C18H12N2NiO4 [C2/m] by r2SCAN+rVV10 => hole eff. mass (b direction) 29 m_0, m* of holes at 8° from the c-axis 39 m_0
Ba3MnO5 [I4/mcm] by r2SCAN+U => 11 component of the elastic stiffness tensor in Voigt notation 116 GPa, 12 component of the elastic stiffness tensor in Voigt notation 48.0 GPa, 13 component of the elastic stiffness tensor in Voigt notation 63.4 GPa, 33 component of the elastic stiffness tensor in Voigt notation 138 GPa, 44 component of the elastic stiffness tensor in Voigt notation 40.5 GPa, 66 component of the elastic stiffness tensor in Voigt notation 37.4 GPa
P3S2Sc6Te [C2/m] by r2SCAN => ⟨V_Bader⟩(Sc) 10.9 Å^3, ⟨V_Bader⟩(P) 27.4 Å^3, ⟨V_Bader⟩(Te) 33.2 Å^3, ⟨V_Bader⟩(S) 26.8 Å^3
Bi4Ca2HfSc [P2/m] by r2SCAN+rVV10 => interband ε_2 at 0.5 eV 12, interband ε_2 at 0.75 eV 14, interband ε_2 at 1 eV 18, interband ε_2 at 1.25 eV 19, interband ε_2 at 1.5 eV 16, interband ε_2 at 2 eV 9.5